Simulation summary

Crystal, Space group, System, Method, Result
BaSr3S4, P4/mmm, "neutral v_Sr center (site 1 of 2), 32-atom host supercell", RS-DDH, calculated electronic gap between occupied and empty levels 0.000 eV; total spin magnetic moment of the cell 2 μB; maximum local spin moment 0.292 μB
Sc3In3Ga2N8, Cm, "neutral Ga_In center (site 3 of 3), pure-element reservoirs, 48-atom supercell", r²SCAN+rVV10, energy of formation -0.53 eV